Calculated properties

[HSE] Sc4Cu5Ag [Amm2]: calculated band gap = 0.00 eV
[GGA-PBEsol] Rh4PtAl5 [P4/mmm], (110) surface, 4.2 Å film: electronic density of states near the Fermi level (within about 0.2 eV) = 0.539 states/eV per atom
[BEEF-vdW] Mo4SSe4Te3 [Cm], neutral antisite molybdenum on the tellurium sublattice (site 1 of 3), 24-atom host supercell: net spin magnetisation per cell = 1.998 μB, maximum site-projected spin moment = 1.299 μB
[PBEsol+SOC] MnCu2Ga [Fm-3m], (110) surface, 4.1 Å film: electronic density of states near the Fermi level (within about 0.2 eV) = 0.553 states/eV per atom, maximum site-projected spin moment = 3.852 μB, maximum absolute m_orb over all atomic sites = 0.013 μB